Task: estimate the r²SCAN result for the (041) surface of Ti2NbAl (Cmcm).
Answer: work function Φ 3.9 eV

Task: estimate the r²SCAN result for the YNi3Si2 (101) surface (Imma) (ISPIN = 1).
Answer: work function Φ 4.1 eV

Task: estimate the r2SCAN+rVV10 result for the (112) surface of SrRhBi2 (Cmcm).
Answer: work function Φ 3.6 eV

Task: estimate the r²SCAN result for the Zr3SnC (110) surface (Pm-3m).
Answer: work function Φ 2.9 eV

Task: estimate the r²SCAN result for the (110) surface of MnPd2As (Fm-3m).
Answer: work function Φ 4.5 eV

Q: What does GGA-PBEsol give for the Y3NiGe2 (001) surface (Pnma) (ISPIN = 1)?
A: The work function Φ is 3.5 eV.

Task: estimate the r²SCAN result for the MgIrO4 (11-1) surface (P2_1/c).
Answer: work function Φ 6.8 eV

Q: What does r2SCAN+rVV10 give for the ScRh4In3 (114) surface (I4/mmm)?
A: The work function Φ is 4.5 eV.

Q: What does r²SCAN give for the Ti2Pt (101) surface (I4/mmm)?
A: The work function Φ is 3.1 eV.

Task: estimate the r²SCAN result for the Ta5Ge3 (101) surface (I4/mcm).
Answer: work function Φ 3.8 eV

Q: What does r²SCAN give for the (112) surface of Dy2Hg3 (I4/mmm)?
A: The work function Φ is 3.5 eV.

Task: estimate the r²SCAN result for the NbRhGe (012) surface (Pnma).
Answer: work function Φ 4.3 eV

Task: estimate the r²SCAN result for the La3CSb (10-10) surface (P6_3/mmc).
Answer: work function Φ 3.0 eV

Task: estimate the r2SCAN+rVV10 result for the (112) surface of Tm2Hg (Pnma).
Answer: work function Φ 3.6 eV

Q: What does r²SCAN give for the La4SnTe3 (201) surface (Cmmm)?
A: The work function Φ is 3.0 eV.

Q: What does r²SCAN give for the (310) surface of Fe8Co2Si (C2/m)?
A: The work function Φ is 4.0 eV.

Task: estimate the r2SCAN+rVV10 result for the BaCuSn2 (100) surface (Cmcm).
Answer: work function Φ 3.3 eV

Task: estimate the r²SCAN result for the Zr2WSi2 (201) surface (P4/mbm).
Answer: work function Φ 4.3 eV

Q: What does GGA-PBEsol give for the YHf3N4 (021) surface (Cmmm)?
A: The work function Φ is 2.0 eV.

Task: estimate the r²SCAN result for the Ti5Ga3B (10-10) surface (P6_3/mcm).
Answer: work function Φ 4.9 eV

Task: estimate the r²SCAN result for the δ-AuSn (10-11) surface (P6_3/mmc).
Answer: work function Φ 4.5 eV

Task: estimate the r2SCAN+rVV10 result for the (101) surface of HfZnAl2 (P4/mmm).
Answer: work function Φ 4.1 eV

Q: What does r²SCAN give for the LiCaZn (20-1) surface (C2/m)?
A: The work function Φ is 2.8 eV.

Task: estimate the r²SCAN result for the LiTiO2 (100) surface (I4_1/amd).
Answer: work function Φ 2.1 eV